{"compound": "YAl2B3N6", "space_group": "P-6m2", "method": "r2SCAN+D3(BJ)", "density of states within about 0.4 eV of the Fermi energy [states/eV per atom]": 0.171}
{"compound": "Fe2Sn", "space_group": "Cmmm", "method": "DFT (r2SCAN)", "density of states within about 0.4 eV of the Fermi energy [states/eV per atom]": 0.782, "largest local magnetic moment (spin contribution) [μB]": 2.400}